crystal & symmetry & theory & result \\
\hline
MgNi$_{2}$In & P4/mmm, no. 123 & DFT-r2SCAN & unscreened plasma energy of free electrons 6.03 eV; least unscreened plasma energy over polarisations 5.80 eV; lowest plasmon 13.60 eV; plasmonic quality −ε1/ε2 at 633 nm 0.31; sunlight absorbed by an opaque piece 39 %; daylight through a 10 nm film 41 % \\
Mg$_{3}$Ru$_{5}$P$_{4}$ & Pm, no. 6 & DFT-r2SCAN & unscreened plasma energy of free electrons 2.32 eV; least unscreened plasma energy over polarisations 1.87 eV; lowest plasmon 21.46 eV; sunlight absorbed by an opaque piece 48 %; daylight through a 10 nm film 23 %; width of hyperbolic range 0.00 eV \\
MgMoRu$_{2}$ & Fm$\bar{3}$m, no. 225 & DFT-r2SCAN & unscreened plasma energy of free electrons 2.77 eV; lowest plasmon 17.01 eV; sunlight absorbed by an opaque piece 38 %; daylight through a 10 nm film 7 %; mean interband ε2 from 800 to 2500 nm 31 \\
MgPd$_{6}$Ga$_{5}$ & Cmmm, no. 65 & DFT-r2SCAN & unscreened plasma energy of free electrons 6.88 eV; least unscreened plasma energy over polarisations 6.66 eV; lowest plasmon 13.21 eV; plasmonic quality −ε1/ε2 at 633 nm 1.5; sunlight absorbed by an opaque piece 28 %; daylight through a 10 nm film 53 % \\
YCuSn & P6$_{3}$/mmc, no. 194 & DFT-r2SCAN & unscreened plasma energy of free electrons 3.02 eV; least unscreened plasma energy over polarisations 2.15 eV; lowest plasmon 13.67 eV; plasmonic quality −ε1/ε2 at 633 nm 0.34; sunlight absorbed by an opaque piece 47 %; daylight through a 10 nm film 38 % \\
Au$_{3}$In & P6$_{3}$/mmc, no. 194 & DFT-r2SCAN & unscreened plasma energy of free electrons 8.60 eV; least unscreened plasma energy over polarisations 8.31 eV; plasmonic quality −ε1/ε2 at 633 nm 0.68; sunlight absorbed by an opaque piece 22 %; daylight through a 10 nm film 31 %; width of hyperbolic range 0.00 eV \\
ScMg$_{2}$Rh & P4mm, no. 99 & DFT-r2SCAN & unscreened plasma energy of free electrons 4.25 eV; least unscreened plasma energy over polarisations 3.81 eV; lowest plasmon 11.22 eV; plasmonic quality −ε1/ε2 at 633 nm 0.28; sunlight absorbed by an opaque piece 39 %; daylight through a 10 nm film 32 % \\
MgHfZnSn & Pmmm, no. 47 & DFT-r2SCAN & unscreened plasma energy of free electrons 5.48 eV; least unscreened plasma energy over polarisations 5.04 eV; lowest plasmon 14.59 eV; sunlight absorbed by an opaque piece 43 %; daylight through a 10 nm film 21 %; width of hyperbolic range 0.00 eV \\
Mg$_{4}$Rh & I4/m, no. 87 & DFT-r2SCAN & unscreened plasma energy of free electrons 4.85 eV; least unscreened plasma energy over polarisations 4.01 eV; lowest plasmon 11.23 eV; plasmonic quality −ε1/ε2 at 633 nm 0.11; sunlight absorbed by an opaque piece 36 %; daylight through a 10 nm film 23 % \\
Y$_{6}$Ir$_{5}$Zn & Immm, no. 71 & DFT-r2SCAN & unscreened plasma energy of free electrons 3.99 eV; least unscreened plasma energy over polarisations 3.89 eV; lowest plasmon 11.07 eV; plasmonic quality −ε1/ε2 at 633 nm 0.67; sunlight absorbed by an opaque piece 38 %; daylight through a 10 nm film 46 % \\
CrRu$_{2}$Ir & P4/mmm, no. 123 & DFT-r2SCAN & unscreened plasma energy of free electrons 7.19 eV; plasmonic quality −ε1/ε2 at 633 nm 0.08; sunlight absorbed by an opaque piece 29 %; daylight through a 10 nm film 10 %; width of hyperbolic range 0.00 eV; mean interband ε2 from 800 to 2500 nm 55 \\
La$_{2}$YGaO & P4/mmm, no. 123 & DFT-r2SCAN & unscreened plasma energy of free electrons 3.82 eV; lowest plasmon 8.48 eV; plasmonic quality −ε1/ε2 at 633 nm 0.46; sunlight absorbed by an opaque piece 42 %; daylight through a 10 nm film 29 %; width of hyperbolic range 0.00 eV \\